First-principles data

Task: estimate the r²SCAN+D3(BJ) result for a free-standing 2D crystal of SnSe2.
Answer: E_vac − E_VBM 6.4 eV

When UBi2 (P4/nmm) is measured, the ordered moment is 2.1 μB (Cu2Sb type, for U, neutron diffraction).
Q: What does PBEsol give for tetragonal UBi2 (P4/nmm) (remark: not the ground state)?
A: The near-Fermi-level density of states (DOS, window half-width ≈ 0.2 eV) is 2.939 states/eV per atom, the spin polarization near EF is 84.66 % and the maximum site-projected spin moment is 1.970 Bohr magnetons.